Formula & Space group & Case & Theory & Remark & Result \\
\hline
hafnium orthosilicate (HfSiO4) & I4_1/amd & Si-site vacancy (VSi), charge -1, spin 1/2, about C1 symmetry, nucleus: O with 2 Hf at 1.95 to 1.96 Å, 2.49 Å from the atom with the most spin & HSE06 hybrid DFT & - & ¹⁷O hyperfine coupling (Axx + Ayy + Azz)/3 -19.0 MHz; electron–nuclear dipolar coupling constant T for ¹⁷O (A∥ = A_iso + 2T) -5.79 MHz; Voronoi spin population of the atom 0.032 electrons; PAW-sphere s spin population of the atom 0.002 electrons; p-projected spin magnetization within the atom's PAW sphere 0.028 electrons \\
bare m-HfO2(001) + 2.8 HF(ads)/nm² in a rearranged geometry & - & A = 1.05 nm² per surface cell & r2SCAN+rVV10 & a rebuilt layer, which a real surface needn't reach & number of broken back bonds per cell 1 \\
OH/H-terminated Si(100)-(2×1) (one of each per dimer, all OH on the same side of the dimer row) & - & reaction O-H* + MgCp2 → O-Mg(C5H5)* + CpH (first ligand exchange), lateral cell size 1.18 nm² & RPBE//r2SCAN+rVV10 & r2SCAN+rVV10 missed its lab check on barriers; a higher saddle may lie on the way & energy barrier relative to the adsorbed reactants 0.21 eV; E(TS) − E(separated reactants) 0.89 eV; back-reaction barrier from the surface-bound products 0.55 eV; largest energy rise from any state to any later state along the reaction coordinate, including product desorption 0.89 eV \\
Al_W in free-standing monolayer 2H-WSe2 & - & - & HSE06 hybrid DFT & such values missed their lab check & (−1/−2) charge transition level above the VBM 1.97 eV; (−1/−2) charge transition level below the CBM 0.11 eV; absolute (-1/-2) transition level (vacuum level = 0) -3.50 eV \\